| crystal | symmetry | system | method | remark | result |
|---|---|---|---|---|---|
| alpha-stannous oxide | - | - | rev-vdW-DF2 | - | density of states within about 0.4 eV of the Fermi energy 0.031 states/eV per atom |
| In5Ga2Sb7 | R3m | Te substituting for Sb (site 6 of 7), 4.76% Te | PBEsol | doubtful | density of states within about 0.4 eV of the Fermi energy 0.097 states/eV per atom |
| CoCuAl2 | P4/mmm, #123 | neutral Al on the Cu site, supercell size: 32 atoms | PBE | - | density of states within about 0.4 eV of the Fermi energy 0.374 states/eV per atom; spin polarization near E_F -4.60 %; maximum local spin moment 0.505 Bohr magnetons |
| NbN | Fm-3m | - | PBEsol | doubtful | density of states within about 0.4 eV of the Fermi energy 0.525 states/eV per atom |
| Sr2Co2O5 | P4/mmm | N substituting for O (site 2 of 2), 10% N | WC | - | density of states within about 0.4 eV of the Fermi energy 0.575 states/eV per atom; spin polarization near E_F -52.32 %; total magnetic moment per cell 10.43 Bohr magnetons; maximum local spin moment 2.018 Bohr magnetons |
| Nb4AsP3 | Cm, #8 | Sn dopant on a P site (site 2 of 3), +1% biaxial strain in the (001) plane ({101} in the parent tetragonal cell), 1/9 doping | r²SCAN | - | density of states within about 0.4 eV of the Fermi energy 0.300 states/eV per atom |
| aluminium (Al) | - | substitutional Cd, Cd doping level: 3.7% | LDA | doubtful: the k-mesh, or the interpolation on it, may be too coarse | density of states within about 0.4 eV of the Fermi energy 0.396 states/eV per atom |
| CuCdHf2O6 | R3, #146 | - | PBEsol | doubtful | density of states within about 0.4 eV of the Fermi energy 0.276 states/eV per atom; spin polarization near E_F -86.06 %; maximum local spin moment 0.624 Bohr magnetons |
| MnCoFeNi5 | P4/mmm | - | PBEsol | - | density of states within about 0.4 eV of the Fermi energy 1.296 states/eV per atom; spin polarization near E_F -31.73 %; maximum local spin moment 2.684 Bohr magnetons |
| HfMoSe3Te | P3m1 | - | PBE | - | density of states within about 0.4 eV of the Fermi energy 0.372 states/eV per atom |
| Fe3CoPtNi | P4mm, #99 | - | PBEsol | - | density of states within about 0.4 eV of the Fermi energy 0.964 states/eV per atom; spin polarization near E_F -51.91 %; maximum local spin moment 2.758 Bohr magnetons |
| W3TaS7Se | P3m1 | P substituting for S (site 5 of 7), 14.3% P | PBE+D3(BJ) | - | density of states within about 0.4 eV of the Fermi energy 0.280 states/eV per atom |
| CdSnGe2Te2 | R3m | neutral Sn-on-Te antisite (next to 3 Cd), 24-atom cell | PBE+D3(BJ) | - | density of states within about 0.4 eV of the Fermi energy 0.263 states/eV per atom |
| Pt2NiPdSi4 | Pm, #6 | - | PBEsol | - | density of states within about 0.4 eV of the Fermi energy 0.273 states/eV per atom; alloy formation enthalpy from the Pm parent compounds PtNiSi2 and PtPdSi2 2.577 meV/atom |
| LiIn3 | Pm-3m, #221 | - | optB88-vdW | - | density of states within about 0.4 eV of the Fermi energy 0.398 states/eV per atom |
| LiCoAs | P4/nmm, #129 | neutral Li monovacancy, supercell size: 24 atoms | LDA | - | density of states within about 0.4 eV of the Fermi energy 0.683 states/eV per atom |
| TaW2N3 | P-6m2 | - | PBEsol | - | density of states within about 0.4 eV of the Fermi energy 0.453 states/eV per atom |
| Sr2HfRuO6 | I4/m, #87 | - | PBEsol | - | density of states within about 0.4 eV of the Fermi energy 0.304 states/eV per atom; spin polarization near E_F -63.16 %; maximum local spin moment 1.332 Bohr magnetons |
| rock-salt TaC | Fm-3m | neutral C vacancy, 32-atom cell | PBEsol | - | density of states within about 0.4 eV of the Fermi energy 0.322 states/eV per atom |
| HfZr3N4 | Pm-3m, #221 | C dopant on a N site (next to 6 Zr), 1 of 16 replaced | PBEsol | - | density of states within about 0.4 eV of the Fermi energy 0.305 states/eV per atom |
| PdTa2S4Te2 | Cm, #8 | - | PBE+D3(BJ) | - | density of states within about 0.4 eV of the Fermi energy 0.259 states/eV per atom |
| SnSiGe2S4Se4 | Pm, #6 | neutral S monovacancy (next to 2 Ge and 1 Sn), supercell size: 24 atoms | PBE+D3(BJ) | doubtful | density of states within about 0.4 eV of the Fermi energy 0.156 states/eV per atom |
| titanium(II) selenide (TiSe) | P6_3/mmc, #194 | - | r²SCAN | - | density of states within about 0.4 eV of the Fermi energy 0.577 states/eV per atom |
| Ti5Nb | P6/mmm, #191 | - | r²SCAN | - | density of states within about 0.4 eV of the Fermi energy 1.150 states/eV per atom |
| CrTaSe4 | Pmn2_1, #31 | - | rev-vdW-DF2 | - | density of states within about 0.4 eV of the Fermi energy 0.382 states/eV per atom; spin polarization near E_F 13.68 %; maximum local spin moment 2.609 Bohr magnetons |
| FeCu4Al5 | P4/mmm | Co substituting for Fe, 1 in 4 | PBEsol | - | density of states within about 0.4 eV of the Fermi energy 0.311 states/eV per atom |
| Ag2AuIn | F222, #22 | - | LDA | - | density of states within about 0.4 eV of the Fermi energy 0.290 states/eV per atom |
| ZrTa4C5 | I4/m, #87 | neutral O interstitial, supercell size: 30 atoms | PBE | - | density of states within about 0.4 eV of the Fermi energy 0.274 states/eV per atom |
| NbSe2 | - | sheet, under +2.4% of biaxial strain in its plane | PBEsol | doubtful | density of states within about 0.4 eV of the Fermi energy 0.709 states/eV per atom |
| Ni6CuIn5 | Pmm2, #25 | - | r²SCAN | - | density of states within about 0.4 eV of the Fermi energy 0.478 states/eV per atom |
| Ta3AlC2 | P63/mmc | W substituting for Ta (6-fold site), 5.56% W | r²SCAN | - | density of states within about 0.4 eV of the Fermi energy 0.205 states/eV per atom |
| TiTaO4 | I4_1md, #109 | Mn dopant on a Ti site, Mn doping level: 25% | r²SCAN | doubtful | density of states within about 0.4 eV of the Fermi energy 0.197 states/eV per atom; spin polarization near E_F 79.16 % |